Simulation summary

| crystal | symmetry | functional | remark | theoretical band gap E$_g$ [eV] |
|---|---|---|---|---|
| NiPd2 | Immm | r2SCAN meta-GGA | - | 0.0 |
| CoNi3Ge2 | P21/m | r2SCAN meta-GGA | - | 0.0 |
| Bi$_2$Au$_3$Cs$_3$ | P2$_1$/m | HSE06 hybrid DFT | - | 1.6 |
| CuFeRu2O6 | Ibca | r2SCAN+U | - | 0.0 |
| sodium hexafluoroantimonate(V) | R$\bar{3}$ | HSE06 hybrid DFT | - | 7.8 |
| V3MnNi8 | Fmmm | r2SCAN meta-GGA | - | 0.0 |
| Nb$_3$SbS$_6$ | P$\bar{6}$m2 | r2SCAN+rVV10 | - | 0.0 |
| beta-thallium triborate | - | HSE06 hybrid DFT | - | 5.2 |
| AlFeRe$_4$B$_2$ | P$\bar{6}$m2 | r2SCAN meta-GGA | - | 0.0 |
| AlFe$_2$O$_4$ | Imma | r2SCAN+U | - | 0.7 |
| AlPdAg$_2$ | P4mm | r2SCAN meta-GGA | - | 0.0 |
| Mn2CoGe2 | Pnma | r2SCAN meta-GGA | - | 0.0 |
| V2Fe4BeSi | R-3m | r2SCAN meta-GGA | - | 0.1 |
| HfSc$_2$Si | I$\bar{4}$ | r2SCAN meta-GGA | - | 0.0 |
| BiGeNbSe$_6$ | P$\bar{1}$ | r2SCAN+rVV10 | - | 0.0 |
| Hf$_2$GeN$_4$ | Pbam | r2SCAN meta-GGA | - | 0.3 |
| ordered Hf$_{4.5}$Zr$_{2.5}$GeO$_{16}$ | P$\bar{4}$2m | HSE06 hybrid DFT | - | 6.0 |
| W$_2$V$_2$SrRa$_3$O$_{12}$ | R$\bar{3}$ | r2SCANh | - | 1.3 |
| GaInNi$_2$O$_5$ | P$\bar{1}$ | r2SCAN+U | - | 1.1 |
| FeAl2Ge | Pmma | r2SCAN meta-GGA | - | 0.0 |
| GeSiN2S | C2 | r2SCAN+rVV10 | - | 2.3 |
| Tm$_2$BaO$_4$ | Pnma | r2SCAN meta-GGA | 4f levels left out | 3.8 |
| BiPbAlGaMgLi | P2$_1$/m | r2SCAN meta-GGA | - | 0.0 |
| LiMn3N | Pm-3m | r2SCAN meta-GGA | - | 0.0 |